DFT results

r2SCAN predicts that a neutral Al-on-Ti antisite defect in Ti$_{2}$MnFePt$_{2}$Al$_{2}$ (#115) (32 atoms/cell) has a mean density of states in a window of roughly ±0.4 eV centred on E$_{F}$ of 0.442 states/eV per atom, a near-E$_{F}$ spin polarization of 0.27 %, a net spin magnetization integrated over the cell of 14.78 μB and a highest spin magnetic moment among all atomic sites of 3.957 μB.
PBEsol predicts that a neutral Sc vacancy defect in Sc$_{2}$Co$_{2}$Si (#12) (35 atoms/cell) has a mean density of states in a window of roughly ±0.4 eV centred on E$_{F}$ of 0.906 states/eV per atom.
r2SCAN+rVV10 gives ordered Cr$_{3}$Sn$_{0.5}$Si$_{0.5}$ (#200) a mean density of states in a window of roughly ±0.4 eV centred on E$_{F}$ of 0.773 states/eV per atom and a formation energy referenced to the Pm$\bar{3}$n phases of Cr$_{3}$Si and Cr$_{3}$Sn of 33.34 meV/atom.
HSE06 gives Ca$_{2}$LaCu$_{4}$Ga$_{2}$ (#12) a mean density of states in a window of roughly ±0.4 eV centred on E$_{F}$ of 0.431 states/eV per atom.
SCAN+rVV10 predicts that N replacing Se (next to 1 Ga and 3 Ni) in Ni$_{5}$GaSe$_{8}$ (#119) (1 out of 16) has a mean density of states in a window of roughly ±0.4 eV centred on E$_{F}$ of 0.565 states/eV per atom.
MS-B86bl gives Ga replacing Sn (next to 2 Au, 3 Cu and 6 U) in U$_{2}$CuAuSn$_{2}$ (#187) (25% Ga doping) a mean density of states in a window of roughly ±0.4 eV centred on E$_{F}$ of 1.276 states/eV per atom, a near-E$_{F}$ spin polarization of 44.96 %, a net spin magnetization integrated over the cell of 10.3 μB and a highest spin magnetic moment among all atomic sites of 2.363 μB.
LDA predicts that HfCo$_{6}$As$_{4}$ (#187) has a mean density of states in a window of roughly ±0.4 eV centred on E$_{F}$ of 0.744 states/eV per atom.
HSEsol gives a neutral Sc vacancy defect (site 2 of 2) in Sc$_{3}$Ti$_{2}$TaN$_{6}$ (#12) (36 atoms/cell) a mean density of states in a window of roughly ±0.4 eV centred on E$_{F}$ of 0.223 states/eV per atom.
MS-PBEl gives YPdAuIn (#216) a mean density of states in a window of roughly ±0.4 eV centred on E$_{F}$ of 0.469 states/eV per atom.
HSE12s+SOC gives VAl$_{12}$ (#204) a mean density of states in a window of roughly ±0.4 eV centred on E$_{F}$ of 0.406 states/eV per atom.
mBEEF predicts that the V(Mg)^{×} defect (8-fold site) in trigonal Mg-Ir-Bi compound Mg6IrBi2 (P31m) (27-atom simulation cell) has a mean density of states in a window of roughly ±0.4 eV centred on E$_{F}$ of 0.339 states/eV per atom.
LDA gives Ca$_{2}$ZnGa$_{3}$Al$_{4}$ (#115) a mean density of states in a window of roughly ±0.4 eV centred on E$_{F}$ of 0.268 states/eV per atom.